Calculated properties

C on O's site with added F near the interface of amorphous SiO2 on amorphous InGaZnO4, 1.7 Å into the amorphous InGaZnO4 from interface 1 by HISS (remark: one site in one model; a metastable level in HSE06; includes a wider rearrangement of the stack; the same calculation in HSE06 missed its lab check) -> +2/+1 CTL referenced to the VBM of amorphous InGaZnO4 2.50 eV